DFT results

a shorted metal-ferroelectric-metal structure of Pca2_1 HfO2(001) with Ti-terminated TiN(111) as top and bottom electrodes (8 cation planes thick, rock-salt TiN strained to fit the film, abrupt single-domain model, polarization counted from cubic fluorite, polarized from bottom to top, with one O moved from the film's outermost layer into the electrode at the bottom interface, one per 79 Å², neutral cell, planes counted from the interface that the polarization points away from) was studied in r2SCAN+rVV10 (remark: not checked against measurements; an electrode reconstructed; the defect may be spread over several sites), where its defect-induced band shift in cation layer 7 with respect to the Fermi level equals 0.02 eV and its defect-induced band shift in cation layer 8 with respect to the Fermi level equals 0.00 eV.